Simulation summary

crystal, system, functional, remark, energy of the initial state relative to the neutral passivated site alone and NH3 in the gas [eV], energy of the transition state relative to the neutral passivated site alone and NH3 in the gas [eV]
"threefold-coordinated Ge atom with one dangling bond and three O neighbours, near the interface between GeO2 and Ge(001)", "3.7 Å into the amorphous GeO2 from interface 2, total charge 0, reaction: Ge-H + NH3 → Ge-NH2 + H2", HSE, one path at one site in one model; the bonds that change differ from those named; not checked against measurements, 0.36, 1.64